Computed values

Crystal; Symmetry; System; Theory; Remark; Surface energy [J/m^2]; measured
Na₂MgSnSe₄; I-4; (1 0 0) surface, 13.8 Å thick layer; LDA; doubtful: it includes the strain energy of another functional's geometry; 0.40; -
CoPt; P4/nmm; (1 1 0) surface, 7.6 Å thick layer; HSE12s; doubtful: it includes the strain energy of another functional's geometry; 0.96; -
InAlBP₃; Pmn2₁; (1 1 0) surface, 10.5 Å thick layer; r²SCAN+SOC; doubtful: it includes the strain energy of another functional's geometry; 1.04; -
Sc₃Pt₂In; P4/mmm; (1 0 1) surface, 6.3 Å thick layer; r2SCAN; -; 1.53; -
AgCu₂Al; Pmmn; (1 0 0) surface, 8.6 Å thick layer; HSE06; doubtful: it includes the strain energy of another functional's geometry; 1.16; -
Pd₃In; Pm-3m; (3 1 1) surface, 7.2 Å thick layer; HSE06; doubtful: it includes the strain energy of another functional's geometry; 1.35; -
MnFe₂Pt; I4/mmm; (1 0 0) surface, 3.6 Å thick layer; r2SCAN; "not the ground state; doubtful: it includes the strain energy of another functional's geometry"; 1.92; -
Ti₂WAl; P4/mmm; (1 1 0) surface, 4.6 Å thick layer; rMS-RPBEl; doubtful: it includes the strain energy of another functional's geometry; 2.28; -
Rb₂OsF₆; Fm-3m; (1 1 1) surface, 14.9 Å thick layer; LDA; doubtful: it includes the strain energy of another functional's geometry; 0.15; -
Ti2In2N; R-3m; (11-20) surface, 10.9 Å film; SevenNet-0 (machine-learned potential); -; 1.05; -
Cu₃Sn₂Bi; P6₃/mmc; (10-10) surface, 3.6 Å thick layer; MACE-MPA-0 (machine-learned potential); -; 0.45; -
W; Pm-3n; (110) surface, 15.1 Å film; GAM; doubtful: it includes the strain energy of another functional's geometry; 4.43; W (Im-3m): mean surface energy = 2.9 J/m² (crystal-vapour)
Ca₂ZnO₃; Cmc2₁; (1 0 0) surface, 11.2 Å thick layer; r²SCAN+D3(BJ); -; 1.05; -
MgSc₄Ag₅; P4/mmm; (1 1 0) surface, 9.4 Å thick layer; r2SCAN; -; 1.15; -
SrAg₂Te₂; C2/c; (1 1 0) surface, 9.7 Å thick layer; HISS; doubtful: it includes the strain energy of another functional's geometry; 0.32; -
La₆Ag₅Al; Cmmm; (1 0 0) surface, 7.9 Å thick layer; HSE06; doubtful: it includes the strain energy of another functional's geometry; 0.81; -
Mn₄NiAuN₂; P-6m2; (11-20) surface, 7.0 Å thick layer; HSE06; doubtful: it includes the strain energy of another functional's geometry; 1.26; -
Gd2O2Te; I4/mmm; (101) surface, 11.2 Å film; r2SCAN; -; 0.99; -
Sr₂AlO₄; I4/mmm; (0 0 1) surface, 12.4 Å thick layer; SevenNet-l3i5 (machine-learned potential); -; 0.55; -
Y₂HfGa₂; P4/mbm; (1 0 0) surface, 18.2 Å thick layer; r2SCAN; -; 1.74; -
NiCu₅; P-3m1; (10-10) surface, 4.3 Å thick layer; MEAM (force field); -; 1.41; -
TiRuRhZn; P4mm; (1 1 0) surface, 8.6 Å thick layer; LDA; doubtful: it includes the strain energy of another functional's geometry; 2.45; -
Sc5SnTe5; C2/m; (100) surface, 6.1 Å film; HSE06; doubtful: it includes the strain energy of another functional's geometry; 1.09; -
NbNi₂Al₃; P4/mmm; (1 1 0) surface, 8.1 Å thick layer; PBEsol; -; 1.95; -